| compound | space group | case | measured | theory | remark | result |
|---|---|---|---|---|---|---|
| TiAg<sub>2</sub>Se<sub>3</sub> | Imm2, #44 | - | - | hybrid DFT (HSE06) | - | theoretical bandgap 1.64 eV |
| titanium tritelluride | P4/mmm, #123 | - | - | DFT (r2SCAN) | - | average DOS within approximately ±0.2 eV of the Fermi level 0.478 states/eV per atom; spin polarization around the Fermi energy 45.77 %; maximum site-projected spin moment 1.833 μ_B |
| AlCuNiIr | F-43m, #216 | lattice parameters set to IrPtCuAl values | - | WC | - | average DOS within approximately ±0.2 eV of the Fermi level 0.533 states/eV per atom; mean magnitude of the group velocity on the Fermi surface 4.002 10⁵ m/s; maximum site-projected spin moment 0.000 μ_B |
| MnIn | P6/mmm | +2% uniaxial strain along [11-20] | - | DFT (r2SCAN) | - | unit-cell parameter a 5.613 Å; c 4.684 Å; density ρ 6.536 g/cm³; mean nearest-neighbor separation 2.822 Å; shortest In–X distance (X in the first shell) 2.807 Å; distance from indium to the furthest atom in its first coordination sphere 3.267 Å |
| Sn6SSe3Te2 | Pmm2 | on the lattice of Pb6SSe3Te2 | - | DFT (r2SCAN) | - | mean nearest-neighbor separation 2.897 Å; ⟨d<sub>NN</sub>⟩ (Sn site, 6-fold coordination) 3.152 Å |
| TiCo2Ga | Fm-3m | +1.5% biaxial strain in the (001) plane | - | DFT (r2SCAN) | without LO-TO splitting | maximum zone-center phonon frequency (no LO-TO splitting) 277 cm⁻¹ |
| SbNS<sub>2</sub>Cl<sub>6</sub> | Immm, #71 | 1.5 GPa | - | HSE06+D3 | - | theoretical bandgap 2.69 eV |
| IrPdHf<sub>2</sub> | Fm-3m, #225 | - | - | DFT (PBEsol) | - | cell volume per atom 17.3 A^3/atom |
| Ag<sub>2</sub>CuC<sub>3</sub>N<sub>3</sub>Se<sub>2</sub>S | Cm, #8 | - | - | r2SCAN+D4 | - | average electron effective mass 0.53 m_e |
| cassiterite (tin(IV) oxide) | - | biaxial ε<sub>∥</sub> = -0.75%, (100) plane | unstrained SnO2 (rutile, P42/mnm): band gap = 3.7 eV (0 K) | QSGW | - | theoretical minimum direct band gap 4.044 eV |
| ordered Sc<sub>0.6</sub>Ga<sub>0.2</sub>Al<sub>0.2</sub>N | R3m, #160 | +3% strain along [0001], no Poisson relaxation | - | DFT (PBEsol) | - | ΔE vs. the undeformed cell 10.91 meV per atom; σ<sub>uniaxial</sub> (tensile > 0) 8.913 GPa |
| Ag<sub>2</sub>CuSr<sub>3</sub>As<sub>3</sub> | R32, #155 | biaxial ε<sub>∥</sub> = -3%, (10-10) plane | - | HSE12s | - | average DOS within approximately ±0.2 eV of the Fermi level 0.051 states/eV per atom; ΔE vs. the undeformed cell 16.64 meV per atom; mean in-plane stress σ<sub>∥</sub> (positive = tensile) -3.820 GPa |
| SrCa3S4 | R-3m | - | - | DFT (PBEsol) | - | cell volume per atom 23.4 A^3/atom |
| Cd<sub>2</sub>AgSc | Fm-3m, #225 | - | - | DFT (LDA) | - | cell volume per atom 18.3 A^3/atom |
| AlNaSe<sub>2</sub> | C2/c, #15 | biaxial ε<sub>∥</sub> = -0.8%, (001) plane | - | GLLB-SC | - | theoretical bandgap 4.95 eV |
| Cr<sub>2</sub>VTi<sub>3</sub>N<sub>6</sub> | C2/m, #12 | - | - | DFT (r2SCAN) | - | average DOS within approximately ±0.4 eV of the Fermi level 0.425 states/eV per atom; spin polarization around the Fermi energy 8.40 %; highest phonon frequency at q = 0 for the cell used in the calculation 637.1 cm⁻¹; maximum site-projected spin moment 2.397 μ_B |